DFT results

In21Pd10Th4 (C2/m, monoclinic); r2SCAN meta-GGA; enthalpy of formation -0.57 eV/atom
Na4Y3BiO8 (R-3m); r2SCAN meta-GGA; enthalpy of formation -2.63 eV/atom
AlFe8Ti3 (R3m, rhombohedral); r2SCAN meta-GGA; enthalpy of formation -0.21 eV/atom
RhCeGe3 (I4mm, tetragonal); r2SCAN meta-GGA; enthalpy of formation -0.76 eV/atom
C16H28N2NiO8 (P-1, triclinic); r2SCAN+rVV10; enthalpy of formation -0.36 eV/atom
CoNiPd2 (P-1); r2SCAN meta-GGA; enthalpy of formation 0.02 eV/atom
Ga2Ni2Mg (P4/mbm, tetragonal); r2SCAN meta-GGA; enthalpy of formation -0.32 eV/atom
TlGdMnSe3 (Cmcm); r2SCAN+rVV10; enthalpy of formation -1.32 eV/atom
RuZn3Tl2F12 (R-3m, rhombohedral); r2SCAN meta-GGA; enthalpy of formation -2.28 eV/atom
MnInWO6 (P42nm); r2SCAN+U; enthalpy of formation -2.04 eV/atom
Re2SeS3 (P-1, triclinic); r2SCAN+rVV10; enthalpy of formation -0.62 eV/atom
Sn5Rh2 (C2/c, monoclinic); r2SCAN meta-GGA; enthalpy of formation -0.26 eV/atom